Computed values

When the vacancy-tungsten pair (V_{Zn}–W_{In}) in IGZO (P2/m, #10) (ordered cation arrangement, at the In site with 6 O nearest neighbours, mean distance 2.19 Å, net magnetization 0 μB in charge state +1 and 1 μB in charge state 0) is calculated with DD-r²SCAN (remark: such values missed their lab check), the E(q = +1, R_eq of q = 0) − E(q = +1, R_eq of q = +1) is 0.96 eV, the Huang-Rhys parameter for charge state +1, from the relaxed geometry of charge state 0 is 25, the effective phonon energy at charge +1, +1/0 configuration coordinate is 33 meV, the E(q = 0, R_eq of q = +1) − E(q = 0, R_eq of q = 0) is 0.98 eV, the Huang-Rhys parameter for charge state 0, from the relaxed geometry of charge state +1 is 26 and the effective phonon energy at charge 0, +1/0 configuration coordinate is 32 meV. When the exchange reaction SiH₂(OCH₃)₂(g) + AlH₃(g) → SiH₃OCH₃(g) + AlH₂(CH₃O)(g) is calculated with transition-state theory with Eckart tunneling on CCSD(T)//ωB97X-D3(BJ) (remark: not checked against measurements; overstated, as the saddle lies below the reactants), the log10 rate constant (cm3 molecule-1 s-1, 100 °C, high-P limit) is -9.3, the log10 rate constant (cm3 molecule-1 s-1, 200 °C, high-P limit) is -9.5, the log10 rate constant (cm3 molecule-1 s-1, 300 °C, high-P limit) is -10.0 and the log10 rate constant (cm3 molecule-1 s-1, 400 °C, high-P limit) is -10.5. When the gas-phase reaction Hf(CH₃O)₄ + PH₃ → Hf(CH₃O)₃(PH₂) + CH₃OH is calculated with PW6B95-D3(BJ)//ωB97X-D3(BJ) (remark: the same calculation in ωB97M-V missed its lab check on activation energies; the saddle lies below the separated products), the Δ‡H at 298 K (singlet PES, referenced to separated reactants) is 103.0 kJ mol⁻¹. When a freestanding [2-1-10]-oriented nanowire, 0.59 nm in diameter, of niobium disilicide (P6₂22, #180) (9-atom Nb₃Si₆ repeat unit) is calculated with RPBE on rescaled r²SCAN geometries (remark: this method missed its lab check on elements' work functions; partly reconstructed from the ideal cut), the electron work function is 4.03 eV. When the band of the Si-Ge stretch of GeH3 bonded to Si (mixed with the motion of the slab's own bonds; 2 modes per cell) at the reacting site after the step Ge2H6(g) → GeH3* + GeH3* (at the two atoms of one dimer (bare Si and bare Si)) on (001)-oriented Si₀.₅Ge₀.₅ (2×1 surface, H-capped apart from the active site) (cell covering 2.5 square nanometres) is calculated with GGA-PBEsol (remark: not checked against measurements; the product may have lower forms; rough, from few k-points), the integrated IR absorption intensity per cell, summed over both in-plane polarisations is 8.0 km/mol. When a palladium-for-indium substitution in bixbyite indium(III) oxide (Ia-3, #206) (at the In site with 6 O neighbors (average distance 2.18 Å), spin moment 0 μB in the +1 charge state and 1 μB in the 0 charge state) is calculated with r²SCAN (remark: one charge would lose its carrier to a band; such energies were too low in their lab check), the E_abs for electron photoemission to the conduction band from q = 0 (vertical) is 0.94 eV. When the surface reaction COH_ads → CO_ads + H_ads on tetragonal MoSi₂(110) terminated by both Mo and Si atoms is calculated with harmonic transition-state theory on rev-vdW-DF2 (remark: this method missed its lab check on barriers), the log10 k_fwd (s⁻¹) at 200 °C is 4.9, the log10 k_fwd (s⁻¹) at 300 °C is 6.3, the log10 k_fwd (s⁻¹) at 400 °C is 7.3 and the log10 k_b (s⁻¹ per site, unit coverages) at 300 °C is -3.0. When the vacancy-calcium pair (V_{O}–Ca_{Ga}) in beta-gallium(III) oxide (charge +3, spin 1, on the Ga site with 4 O at a mean 1.84 Å and the O site with 3 Ga at a mean 1.91 Å, about C1 symmetry, nucleus: Ga with 4 O at 1.82 to 1.86 Å, 3.38 Å from the atom with the most spin) is calculated with HSE (remark: the isotropic part lacks core polarization), the Fermi contact term for ⁶⁹Ga is -7.35 MHz and the axial hyperfine coupling constant b of ⁶⁹Ga (with A∥ = a + 2b) is 0.25 MHz. We ran rev-vdW-DF2//r²SCAN+rVV10 on the reaction Ga* + F* + H(Me2amd)(g) → Ga(Me2amd)* + HF(g) (Me2amd = N,N'-dimethylacetamidinate) at a top Ga atom (originally bonded to 3 N and 3 F) on GaN(0001) with three F for every four top Ga atoms (simulation cell with a 1.40 nm² cross-section parallel to the surface) (remark: not checked against measurements; the polar slab has an unscreened field) and found that its reaction energy of the ligand's uptake is -1.79 eV. We ran transition-state theory on RPBE//r²SCAN+rVV10 on the etch step (*N)2(*NH)SiF + HF(g) → (*N)2SiF2···*NH2 (HF adding across the Si-N back bond (to *NH)) on a-Si₃N₄ slab carrying 4.3 F and 4.3 NH per nm² of surface (reacting Si (pre-reaction bonds Si–F 1.59, Si–N 1.69/1.80/1.84 Å), 1.16 nm² slab cell) (remark: r2SCAN+rVV10 missed its lab check on barriers; its edge-sharing tetrahedra may be unusually reactive; one patch of a glass that a learned potential made; one site of one small amorphous model; the surface is metastable, as it has a lower form) and found that its log₁₀ of the barrier-crossing rate (s⁻¹ per free site) from the gas phase at 25 °C and 1 Torr is -24.4, its log₁₀ of the barrier-crossing rate (s⁻¹ per free site) from the gas phase at 250 °C and 1 Torr is -12.9, its log₁₀ of the barrier-crossing rate (s⁻¹ per free site) from the gas phase at 600 °C and 1 Torr is -6.7, its log₁₀ of the surface reaction rate constant k (s⁻¹) from the adsorbed state at 25 °C is -18.1 and its log₁₀ of the surface reaction rate constant k (s⁻¹) from the adsorbed state at 250 °C is -5.2. When the band of the Si-O stretch of OH bonded to Si (mixed with the motion of the slab's own bonds; bend of OH bonded to Si; one mode per cell) at the reacting site before the step O-Hf(C5H5)(NMe2)(OH)* + H2O → O-Hf(C5H5)(OH)2* + HNMe2 (earlier: HfCp(NMe2)3 binds at O-H and loses NMe2 as HNMe2, then H2O replaces the grafted group's NMe2 with OH, releasing HNMe2) on low-cristobalite SiO₂(101) (single-silanol coverage: 4.9 nm⁻²) (cell covering 1.6 square nanometres) is calculated with rev-vdW-DF2 (remark: not checked against measurements), the I_IR per cell (E ⊥ surface) is 0.2 km/mol. We ran r²SCAN on an O atom (bonded to 3 In and 1 Zn; 3.98 Å from the defect) at an O vacancy (charge +2; the missing O was bonded to 1 In and 2 Zn; nearest metals Zn at 2.0 Å, In at 2.1 Å, Zn at 2.4 Å, Zn at 3.4 Å and Zn at 3.4 Å) in amorphous indium zinc oxide with an atomic In:Zn ratio of 1:1 (remark: such values missed their lab check; a learned potential made the glass; includes a lasting rearrangement of the glass) and found that its ¹⁷O C_Q is -1.27 MHz and its asymmetry η_Q of the quadrupole coupling tensor is 0.72. When the silicon-boron pair (Si_{C}–B_{C}) in diamond (carbon) (charge state 0, total spin 1/2, approximate point group C3v) is calculated with PBEsol on HSE06 geometries, the net spin magnetization summed over all B sites is 0.26 electrons, the net spin magnetization summed over all C sites is 0.58 electrons and the net spin magnetization summed over all Si sites is 0.16 electrons. We ran CCSD(T)//ωB97X-D3(BJ) on the gas-phase dissociation ZrCl2(NEtMe) → ZrCl2 + NEtMe (remark: not checked against measurements) and found that its bond dissociation energy at 0 K is 4.26 eV. We ran harmonic transition-state theory on rev-vdW-DF2 on the surface reaction CH₂CHO(ads) + O(ads) → CH₂CO(ads) + OH(ads) on Pt(111) (remark: this method missed its lab check on barriers) and found that its log₁₀(k_1/s⁻¹), forward step, per site with θ = 1 for each adsorbed reactant, T = 200 °C is 2.5, its log₁₀(k_1/s⁻¹), forward step, per site with θ = 1 for each adsorbed reactant, T = 300 °C is 4.5, its log₁₀(k_1/s⁻¹), forward step, per site with θ = 1 for each adsorbed reactant, T = 400 °C is 5.9 and its log10 k_b (s⁻¹ per site, unit coverages) at 300 °C is -1.3. When the aqueous cleavage of the Si-C bond of Si(OH)F2-CH2SiH3 (a cluster model of SiC or SiCO) by HF with H3O⁺ (3 additional explicit water molecules, 1 M preassociated etchant, associative pathway) is calculated with LC-ωPBE-D3(BJ)/SMD//B3LYP-D4 (remark: this method missed its lab check), the Gibbs energy of activation at 25 °C taken as the largest increase from the reactants or any preceding minimum is 150.2 kJ mol⁻¹ and the decadic logarithm of the Eyring–Polanyi rate per bond in s⁻¹ at 25 °C with the pre-formed etchant complex at 1 mol dm⁻³ is -13.5. We ran r²SCAN+rVV10 on an isolated Co adatom on Cu(100) covered with 0.25 ML of Cl (remark: not checked against measurements; the added element's arrangement is assumed) and found that its lowest-barrier direction's hop activation energy is 0.331 eV. We ran RPBE ΔSCF on r²SCAN+rVV10 geometries on a surface Ti atom (bonded to 5 N, and to Ga of the adsorbate; level with the adsorbate-free surface's top heavy atom) beside the adsorbed product of the step GaMe3 → GaMe2* + Me* on clean TiN(100) (at a coverage of 0.86/nm²) (remark: its lab check passed, but had no case like this; the program warned about the relaxation's electronic state; the product may have lower forms) and found that its Ti 2p3/2 BE shift from the substrate signal is -0.04 eV. We ran PBE0-D3(BJ)/SMD//B3LYP-D4 on Sc–N bond cleavage in Sc(OH)F(H₂O)-NHSc(OH)₂(H₂O) (a cluster model of ScN) by HF₂⁻ in aqueous solution (3 additional explicit waters, etchant concentration 1 mol/L, via initial coordination of the entering group to the metal) (remark: this method missed its lab check; includes the metal's uptake of water; the metal may hold too few waters; forms with a further bridge, which can be much lower, were left out) and found that its ΔG(separated reactants → reactant complex) at 25 °C is -67.1 kJ mol⁻¹, its relative Gibbs energy of TS1 (Sc-F formation, 25 °C, separated reactants taken as zero) is -32.6 kJ mol⁻¹, its ΔG of the first intermediate (bond unbroken, new non-aqua ligand on the metal) vs. separated reactants at 25 °C is -94.9 kJ mol⁻¹, its ΔG(separated reactants → transition state 2) for forming the Sc–F bond at 25 °C is -58.2 kJ mol⁻¹, its G(INT2) − G(separated reactants) at 25 °C (bond intact, new non-aqua ligand on the metal) is -121.0 kJ mol⁻¹ and its Gibbs free energy of TS3 (Sc-N bond cleavage and H transfer) relative to the separated reactants at 25 °C is -70.9 kJ mol⁻¹. We ran HSE06 ΔSCF on r²SCAN geometries on an O atom (neighbours Ga at 1.84 Å (which has 4 O), Ga at 1.86 Å (4 O), Zn at 2.13 Å (4 O), In at 2.62 Å (6 O)) in amorphous InGaZnO_x (In/Ga/Zn molar ratio 3/2/1) (quenched structure 3, no defects) (remark: not checked against measurements; a learned potential made the glass) and found that its O 1s binding energy relative to the average for oxygen in the defect-free film is 0.54 eV. We ran r²SCAN on Ca on Mg's site in rutile MgF2 (P42/mnm) and found that its Bader charge of the Ca atom in charge state 0 is 1.68 e. When an In atom (bonded to 5 O at 2.07 to 2.28 Å) in amorphous indium gallium oxide with an atomic In:Ga ratio of 1:2 (quenched structure 3, no defects) is calculated with r²SCAN with semicore states (remark: such values missed their lab check, which had only other elements; a learned potential made the glass), the ¹¹⁵In quadrupolar coupling constant C_Q is 356 MHz. We ran HSE06 on r²SCAN geometries on a Ga atom (bonded to 5 O; 2.46 Å from the defect) at interstitial H (charge +1; as a hydroxyl; nearest metals Ga at 2.4 Å, Ga at 2.5 Å, Ga at 3.2 Å, Ga at 3.2 Å and In at 3.5 Å) in amorphous In-Ga-Zn oxide (In:Ga:Zn = 2:3:1) (remark: such values missed their lab check; a learned potential made the glass; includes a lasting rearrangement of the glass; the sign means little, as η is near 1) and found that its ⁷¹Ga QCC (C_Q) is -16.4 MHz. We ran HSE on Li on Be's site next to a vacancy of O in wurtzite BeO (P63mc) (in its lowest form at each charge) (remark: not checked against measurements) and found that its min eig(P_ij), elastic dipole tensor, q = +1, E_F − E_VBM = 0 (positive for expansion) is 6.8 eV, its second-largest principal value of the elastic dipole tensor P_ij at q = +1 with the Fermi level at the valence band edge (positive sign for expansion) is 10.8 eV and its most positive principal value of the elastic dipole tensor for charge state +1, Fermi level pinned at the VBM (positive for an expansive defect) is 13.0 eV.